Simulation summary

Pca2_1 HfO2 (101) slab in vacuum (8 cation layers), polar axis c, with 1 × (O replaced by 2 F) on each face per 36 Å² cell / PBEsol on r2SCAN+rVV10 geometries (remark: not checked against measurements; it may have no barrier to the lower form; only metastable) / vacuum level at the polarization's positive face minus that at its negative face -2.14 eV
Pca2_1 ZrO2 (011) slab in vacuum (8 cation layers), polar axis c, with 1 × (O²⁻ added on the positive face and O²⁻ taken off on the negative face) per 38 Å² cell / r2SCAN+rVV10 (remark: not checked against measurements; it may have no barrier to the lower form; only metastable) / vacuum level at the polarization's positive face minus that at its negative face 1.43 eV
a free-standing (101) film of 16 cation layers cut from polar orthorhombic (Pca21) Hf0.5Zr0.5O2, polar axis c, Hf and Zr in alternate planes, bare / LDA on r2SCAN+rVV10 geometries (remark: not checked against measurements; unsure, as the film's gap is nearly or fully closed in r2SCAN+rVV10; it may have no barrier to the lower form; only metastable) / vacuum level at the polarization's positive face minus that at its negative face -4.26 eV